Nb(SiH3)F3⁻ formation by electron attachment to gas-phase Nb(SiH3)F4 with loss of a neutral fluorine atom by PBE0-D3(BJ)//ωB97X-D3(BJ) (remark: not checked against measurements) => thermochemical threshold energy at 0 K 3.36 eV
the gas-phase dissociative electron attachment e⁻ + CF3CH=CHF → CF3CHCF + H⁻, parent molecule: (E)-1,3,3,3-tetrafluoropropene by PBE0-D3(BJ)//ωB97X-D3(BJ) (remark: not checked against measurements) => thermochemical threshold energy at 0 K 4.10 eV
zinc-blende GaSb (F-43m), Sb-site C, each chemical potential set to the energy per atom of the pure element by r2SCAN+rVV10 with HSE06 band edges (remark: an unsure finite-size correction; not checked against measurements) => formation energy with Fermi level in mid gap 2.49 eV, most stable charge with Fermi level in mid gap -1 e
diamond cubic Si (Fd-3m), Ge–vacancy pair, most favourable atomic arrangement for each defect charge by HSE06 (remark: the spin is unsure) => lowest principal value of the elastic dipole (positive if it expands the crystal) (charge -1, Fermi level at the valence band top) -23.2 eV, middle principal value of the elastic dipole (positive if it expands the crystal) (charge -1, Fermi level at the valence band top) -8.8 eV, highest principal value of the elastic dipole (positive if it expands the crystal) (charge -1, Fermi level at the valence band top) -2.0 eV
reaction Ni(dmap)2(g) + 2 SiH3Cl(g) → NiSi(s) + 2 CH3N(CH3)CH2C(CH3)O(g) + SiCl2(g) + 4 H2(g), dmap: 1-dimethylamino-2-propoxide by ωB97M-V with measured sublimation enthalpies and rev-vdW-DF2's formation energy of the solid (remark: this method missed its lab check) => reaction enthalpy at 298 K 0.87 eV
reaction W((CH3)3CN)(N(CH3)2)* → W((CH3)3CN)* + N(CH3)2* on W(110) by rev-vdW-DF2 => W-N distance in the transition state (breaking bond) 3.02 Å, magnitude of the transition state's imaginary frequency (rigid slab) 199 cm-1, net Bader charge on the adsorbate in the transition state -0.98 e, zero-point correction to the forward barrier -0.05 eV
beta-Ga2O3 (C2/m), O vacancy, 4-coordinate O site, mean O–Ga bond length 2.01 Å, spin-only moments 0 μB (charge +2) and 1 μB (charge +1), charge +1 in a higher-lying local minimum by DD-r2SCAN (remark: one charge is never the lowest (negative U)) => transition level above valence band (+2/+1) 4.65 eV, transition level below conduction band (+2/+1) 0.89 eV
gaseous Si(iPr)F3⁻, doublet, anion of: trifluoro(isopropyl)silane by ωB97X-D3(BJ) (remark: the ion is at best metastable) => Si-C distance (center to ligand) 1.917 Å, shortest Si-F distance (center to ligand) 1.656 Å, longest Si-F distance (center to ligand) 1.710 Å, smallest C-Si-F angle 95 degrees, largest C-Si-F angle 104 degrees, smallest F-Si-F angle 93 degrees
gas-phase dissociation Ta(NtBu)(NH2)⁺ → Ta(NtBu)⁺ + NH2 by ωB97M-V//ωB97X-D3(BJ) (remark: not checked against measurements; a ground state's spin is unsure; spin-contaminated) => dissociation energy at 0 K 4.57 eV
the gas-phase ligand exchange Ru(EtCp)2 + Al(CH3)3 → Ru(EtCp)(CH3) + Al(EtCp)(CH3)2 by ωB97X-D3(BJ) => reaction entropy at 298 K and 1 bar 36.6 J/(mol K), zero-point contribution to the reaction enthalpy -3.9 kJ/mol
HNMe2 adsorbed on α-cristobalite SiO2(101) with 4.9 F per nm², coverage 0.61 per nm², intact by r2SCAN+rVV10 => net Bader charge on the adsorbate 0.09 e, vacuum level shift on adsorption -0.84 eV
substitutional F on the O site in amorphous In-Zn-O (In:Zn = 1:5), 4-fold O site, pre-defect Zn–O distances 1.93/1.99/2.04/2.07 Å by HISS (remark: a learned potential made the glass; not checked against measurements; one site in one model) => reaction energy of filling the O vacancy (negative if favourable) (from ½F2, charge 0 when empty and +1 when filled, Fermi level at the conduction band minimum) -5.04 eV, reaction energy of filling the O vacancy (negative if favourable) (from ½F2, charge +2 when empty and +1 when filled, Fermi level at the conduction band minimum) -4.63 eV
Pca2₁ ZrO2 with 6.25% Ce on the cation sites, -2% biaxial strain relative to the polar phase's (111) plane, lowest-energy orientation for this phase, one Zr30Ce2O64 SQS cell by r2SCAN+rVV10 => mean Bader charge of Ce 2.41 e, mean Bader charge of Zr 2.69 e, mean Bader charge of O -1.33 e
reaction Al(EtCp)I2* → Al(EtCp)I* + I* on Al/Co-terminated CoAl(110) by optB88-vdW//rev-vdW-DF2 (remark: the same calculation in rev-vdW-DF2 missed its lab check; the barrier may be far too high, as the path may not begin at the reactant's lowest pose) => energy of the transition state relative to the gas-phase reactant -3.22 eV
gaseous RhOCl2, name: dichlorooxorhodium by binary-encounter-Bethe (BEB) theory on Hartree-Fock orbitals with an ωB97M-V threshold (remark: not checked against measurements; Hartree-Fock's electronic state may differ from DFT's) => electron-impact ionization rate coefficient (Maxwellian electrons, kT = 2 eV) 1.4e-16 m³/s, electron-impact ionization rate coefficient (Maxwellian electrons, kT = 3 eV) 1.5e-15 m³/s, electron-impact ionization rate coefficient (Maxwellian electrons, kT = 5 eV) 1.1e-14 m³/s, electron-impact ionization rate coefficient (Maxwellian electrons, kT = 10 eV) 6.8e-14 m³/s
the gas-phase dissociation SnCl2(OH2)⁻ (in loosely held pieces) → SnCl(OH2)⁻ (as loosely held pieces) + Cl by ωB97M-V//ωB97X-D3(BJ) (remark: not checked against measurements) => dissociation energy at 0 K 4.25 eV
amorphous oxide of In and Ga in the atomic ratio 2:1, In atom (bonded to 6 O at 2.08 to 2.42 Å), pristine, quenched model 1 by r2SCAN with semicore states (remark: such values missed their lab check, which had only other elements; a learned potential made the glass) => quadrupole coupling C_Q of ¹¹⁵In 375 MHz
InGaZnO4 (P2/m), complex of the O vacancy and Zn on the Ga site, Ga and Zn ordered in rows, charge -1, on the O site with 2 Ga at 1.88 to 2.15 Å and 2 Zn at 1.97 Å, atom: Zn with 4 O at 2.04 to 2.21 Å, part of the defect by r²SCAN => Bader charge of Zn (ground state) 1.05 e, change in the Bader charge of Zn (from the perfect crystal) -0.28 e
bare α-Al2O3(0001), ordered monolayer of the phosphonic acid C10H6F17O3P (R-PO(OH)2 → RPO3H* + H*, R = 1H,1H,2H,2H-perfluorodecyl, H* on a surface anion), 3.41 molecules per nm², 2 per cell by optB88-vdW on rev-vdW-DF2 geometries (remark: not checked against measurements; protons moved, so the layer isn't quite the equation's product; includes a rearrangement of the surface) => reaction energy per molecule (from the uncoated surface and the gas, negative if favourable) -4.76 eV
cassiterite (SnO2), O interstitial, charge +1, C1 but nearly C2 symmetry, atom: the defect's O, with 1 O and 2 Sn as neighbours by r²SCAN => single-atom (Einstein) wavenumber (stiffest axis, with all other atoms held) 827 cm-1, single-atom (Einstein) wavenumber (middle axis, with all other atoms held) 445 cm-1, single-atom (Einstein) wavenumber (softest axis, with all other atoms held) 187 cm-1
interstitial H near the interface of Al2O3 on Al0.25Ga0.75N(0001), 2.4 Å into the amorphous Al2O3 from interface 1, the Ga face, (0001), of Al0.25Ga0.75N against Al2O3, bonded to 1 O at charge +1, bonded to 3 Al at charge -1 by HISS (remark: one site in one model; shallow levels aren't counted; its depth differs with its charge) => stable charge with the Fermi level at the VBM of Al0.25Ga0.75N 1 e, stable charge with the Fermi level at the CBM of Al0.25Ga0.75N -1 e
Ta3B4 (Immm) by r2SCAN+rVV10//rev-vdW-DF2 (remark: not checked against measurements) => formation energy -0.84 eV per atom
gas-phase reaction SiH2(NHtBu)2 + HF → SiHF(NHtBu)2 + H2 by CCSD(T)//PBE0-D3(BJ) (remark: not checked against measurements; the barrier from the reactants' complex may be much higher) => activation enthalpy at 298 K (one step, from separated reactants) 115.6 kJ/mol
MoI2(a) → MoI(a) + I(a) on the Mo(111) facet by harmonic transition-state theory on RPBE//rev-vdW-DF2 => log10 of the forward rate constant in s⁻¹ (200 °C) 8.0, log10 of the forward rate constant in s⁻¹ (300 °C) 8.8, log10 of the forward rate constant in s⁻¹ (400 °C) 9.3, log10 of the backward rate constant in s⁻¹ (300 °C, per site at unit coverages) 8.1
ZrO2 (Pca21), Zr-site Nb by HSE06 (remark: this method missed its lab check) => highest stable charge 1 e, lowest stable charge -1 e
inward diffusion of O at the ferromagnetic Ni(111) surface, O areal density 2.1 nm⁻², from the energetically preferred site in the top 2.15 Å to that 2.15–4.3 Å below the surface by rev-vdW-DF2 => overall barrier (without zero-point energy) 1.74 eV, zero-point correction to the barrier 0.01 eV, rate prefactor (300 °C) 4.7e+12 s⁻¹
Al (Fm-3m), free-standing 2.1 nm diameter [111] nanowire, 151 atoms per repeat by r²SCAN (remark: not checked against measurements) => excess energy over the bulk crystal (0 K) 0.216 eV/atom, excess energy per nominal surface area (0 K) 1.15 J/m²
atomic iodine adsorbed on cobalt (0001) by rev-vdW-DF2 (remark: this method missed its lab check on binding energies) => harmonic free energy of adsorption at 10 Pa (200 °C) -2.26 eV, harmonic free energy of adsorption at 10 Pa (300 °C) -2.06 eV, harmonic free energy of adsorption at 10 Pa (400 °C) -1.85 eV
B2 AgCd, geometry optimized at the r²SCAN level by LAK + Boltzmann transport with a constant mean free path (remark: not checked against measurements; the lattice has imaginary phonons at 295 K in one or more functionals) => transverse orbital magnetoresistance Δρ/ρ (averaged over three axes, with field times mean free path at 100 T nm) 0.72 %, transverse orbital magnetoresistance Δρ/ρ (averaged over three axes, with field times mean free path at 1000 T nm) 18 %, longitudinal orbital magnetoresistance Δρ/ρ (averaged over three axes, with field times mean free path at 100 T nm) 0.18 %, longitudinal orbital magnetoresistance Δρ/ρ (averaged over three axes, with field times mean free path at 1000 T nm) 6.7 %
w-Al0.67Sc0.33N(0001) capacitor (Pt(111) electrodes, shorted, V = 0), 8 cation planes thick, ordered alloy with zigzag chains of the rarer cation, fcc Pt strained to fit the film, abrupt single-domain model, with 1/3 N removed and 1/3 O added for each outermost cation at its top interface, polarized toward the top interface, planes counted from the interface that the polarization points away from by r2SCAN+rVV10 (remark: not checked against measurements) => mean cation Bader charge in cation plane 1 2.23 e, mean cation Bader charge in cation plane 2 2.23 e, mean cation Bader charge in cation plane 3 2.23 e, mean cation Bader charge in cation plane 4 2.23 e, mean cation Bader charge in cation plane 5 2.23 e, mean cation Bader charge in cation plane 6 2.23 e
dangling bond on a silicon atom with two Si and one O nearest neighbors, in the vicinity of the HfO2/Si(001) interface, 0.6 Å into the Si from interface 2, the lower (001) face of Si against HfO2, total charge 0, reaction: Si-H + H′2 → Si-H′ + HH′ by HISS (remark: one path at one site in one model; the products have a lower arrangement; the same calculation in HSE06 missed its lab check) => reverse barrier 1.59 eV
the reaction CH3C(CH2)CH3* → CH3C(CH)CH3* + H* on Cu(111) by harmonic transition-state theory on r2SCAN+rVV10//rev-vdW-DF2 (remark: the same calculation in rev-vdW-DF2 missed its lab check on barriers) => log10 of the forward rate constant in s⁻¹ (200 °C) -0.4, log10 of the forward rate constant in s⁻¹ (300 °C) 1.9, log10 of the forward rate constant in s⁻¹ (400 °C) 3.5, log10 of the backward rate constant in s⁻¹ (300 °C, per site at unit coverages) 5.4, log10 of the reaction probability per collision from the gas (300 °C) -8.0